Computed values

Se in a void of the film (site 1, with 2 Ti and 4 Si as neighbours) at a contact of amorphous Ti0.50Si0.50 on Si, sample 7; PET-MAD (a learned potential, unrelaxed); segregation energy relative to the bulk 2.23 eV
Ga-on-Si defect in atomic layer 3 (site 4, next to 4 Si atoms) of the Si/amorphous Ti0.33Si0.67 junction, sample 2; HSE06 + SOC; segregation energy relative to the bulk -0.856 eV; ΔSBH for electrons 0.533 eV
Se for Si in plane 1 (site 4, with 3 Ti, 1 Ge and 2 Si as neighbours) at a contact of amorphous Ti0.50(Si,Ge)0.50 on Si0.5Ge0.5, sample 21; PET-MAD (a learned potential, unrelaxed); segregation energy relative to the bulk -1.59 eV
S for Ge in the film (site 8, with 4 Ti and 2 Ge as neighbours) at a contact of amorphous Ti0.50(Si,Ge)0.50 on Si0.5Ge0.5, wide sample 3; HSE06 + SOC; segregation energy relative to the bulk -3.46 eV; ΔSBH for electrons -0.0186 eV
Si-site As at the junction of amorphous Ti0.50Si0.50 with Si (sample no. 14, layer 1, site no. 3, local environment: 4 Ti, 2 Si); r2SCAN (VASP, unrelaxed); segregation energy relative to the bulk -0.842 eV; ΔSBH for electrons -0.0504 eV
B substituting for Ge in plane 3 at the interface of amorphous Ti0.62(Si,Ge)0.38 on Si0.5Ge0.5 (site 3, with 1 Ti, 1 Ge and 2 Si neighbors, sample 3); PET-MAD (a learned potential, unrelaxed); segregation energy relative to the bulk 0.441 eV
Si-site Al at the junction of amorphous Ti0.50Si0.50 with Si (sample no. 1, layer 3, site no. 4, local environment: 1 Ti, 4 Si); r2SCAN (VASP, relaxed); segregation energy relative to the bulk -1.25 eV; ΔSBH for electrons 0.325 eV; volume change on adding the dopant 2.62 Å³
B for Si in plane 2 (site 1, with 1 Ti and 4 Si as neighbours) at a contact of amorphous Ti0.50Si0.50 on Si, sample 11; HSE06 + SOC; segregation energy relative to the bulk -0.688 eV; ΔSBH for electrons 0.101 eV